Calculated properties

N_O with added F near the a-HfO$_2$/a-In$_2$O$_3$ interface, distance from interface 1 into the amorphous In$_2$O$_3$: 2.3 Å / HSE06 (remark: one site in one model; includes a wider rearrangement of the stack; an unsure charge correction; this method missed its lab check) / +6/+4 trap level above the valence band edge of amorphous In$_2$O$_3$ 1.03 eV